Computed values

Ga4Ti3O12 [C2/m] / r2SCAN / energy released on reaction with solid Cu 0.00 eV per Cu atom / weight gain in the first step of copper uptake 0.0 %